Simulation summary

Within DD-PBE0 on r²SCAN geometries, an extra Sb atom in amorphous sp²-bonded BN (electron chemical potential at midgap) (remark: not checked against measurements; the glass is a bond-switching model; the guest binds to a flaw of the glass in some cells) is found to have a most stable charge state of 0.00 e.

Substitutional Ta on the Si site at the Si-core 90° Shockley partial in C1 Si1 (F-43m, #216) (Burgers vector 1/6⟨112⟩, line along ⟨110⟩, glide plane (111), core structure: glide set, with the double-period reconstruction, one defect per 12.3 Å of line) was studied in HSE06 on r²SCAN geometries (remark: not checked against measurements), where its most stable charge state (at the core, Fermi level at mid-gap) equals 1 e, its most stable charge state (in the bulk, Fermi level at mid-gap) equals 1 e and its transition level above the bulk valence band (+1/0, at the core) equals 2.02 eV.

Cd dopant on the Si lattice site at the Shockley partial with 90° between its line and Burgers vector in Si (Fd-3m, #227) (Burgers vector 1/6⟨112⟩, line along ⟨110⟩, glide plane (111), core structure: glide set, with the double-period reconstruction, one defect per 15.4 Å of line) was studied in HSE06 on r²SCAN geometries (remark: not checked against measurements), where its most stable charge state (at the core, Fermi level at mid-gap) equals 0.00 e, its most stable charge state (in the bulk, Fermi level at mid-gap) equals -1 e, its transition level above the bulk valence band (0/-1, at the core) equals 0.70 eV, its transition level above the bulk valence band (-1/-2, at the core) equals 0.84 eV, its transition level above the bulk valence band (+1/0, in the bulk) equals 0.20 eV and its transition level above the bulk valence band (0/-1, in the bulk) equals 0.47 eV.

Within PBEsol on r²SCAN geometries, Sb interstitial in a-La2O3 (electron chemical potential at midgap) (remark: not checked against measurements; a learned potential made the glass; this method may prefer other sites) is found to have a most stable charge state of 3 e.

Within r²SCAN+rVV10 on r²SCAN geometries, Ca interstitial in a-ZrO2 (electron chemical potential at midgap) (remark: not checked against measurements; a learned potential made the glass) is found to have a most stable charge state of 2 e.

an extra W atom in organosilicate glass (SiCOH) with one methyl group to three Si (Fermi level at mid-gap) was studied in DD-PBE0 on r²SCAN geometries (remark: not checked against measurements; the glass is a bond-switching model; a higher charge may be more stable; no lower charge was tried; this method may prefer other sites), where its most stable charge state equals 1 e.

an added rhodium atom in amorphous SiO2 with OH/Si = 1/6 (electron chemical potential at midgap) was studied in DFT-r2SCAN (remark: not checked against measurements; the glass is a bond-switching model), where its most stable charge state equals 1 e.

P on Ga's site at the Ga core of the 30° Shockley partial in GaAs (F-43m) (Burgers vector 1/6⟨112⟩, line along ⟨110⟩, glide plane (111), core structure: glide set, with its core atoms paired along the line, one defect per 16.0 Å of line) was studied in HSE06 on r²SCAN geometries (remark: not checked against measurements), where its most stable charge state (at the core, Fermi level at mid-gap) equals 2 e, its most stable charge state (in the bulk, Fermi level at mid-gap) equals 2 e, its transition level above the bulk valence band (+2/+1, in the bulk) equals 0.74 eV and its transition level above the bulk valence band (+1/0, in the bulk) equals 0.89 eV.

Within r²SCAN+rVV10 on r²SCAN geometries, Ga interstitial in a-Y2O3 (electron chemical potential at midgap) (remark: not checked against measurements; a learned potential made the glass) is found to have a most stable charge state of 3 e.

Au interstitial in a-Si2N2O (electron chemical potential at midgap) was studied in r²SCAN+rVV10 on r²SCAN geometries (remark: not checked against measurements; a learned potential made the glass; no lower charge was tried), where its most stable charge state equals -1 e.

Within PBEsol on r²SCAN geometries, Ni interstitial in a-La2Hf2O7 (electron chemical potential at midgap) (remark: not checked against measurements; a learned potential made the glass) is found to have a most stable charge state of 1 e.

Co interstitial in a-As2Se3 (electron chemical potential at midgap) was studied in DFT-r2SCAN (remark: this method missed its lab check; a learned potential made the glass; the guest binds to a flaw of the glass in some cells), where its most stable charge state equals 0.00 e.

Within HSE06 on r²SCAN geometries, Ag interstitial at the perfect screw dislocation in Ge (Fd-3m, #227) (Burgers vector 1/2⟨110⟩, line along ⟨110⟩, core structure: glide set, reconstructed with a double period, one defect per 16.1 Å of line) (remark: not checked against measurements; an electronic state is unsure) is found to have a most stable charge state (at the core, Fermi level 48% of the way up the gap) of 1 e and a most stable charge state (in the bulk, Fermi level 48% of the way up the gap) of 1 e.